Simulation summary

formula  symmetry  theory  remark  result
TiVS3Se  Cm  r2SCAN meta-GGA  doubtful: it includes the strain energy of another functional's geometry  E_f -1.21 eV atom⁻¹
Rb2AgF5  P4/mmm  HSE06 hybrid DFT  -  lowest optical phonon frequency at Γ (imaginary shown as negative) 11.30 1/cm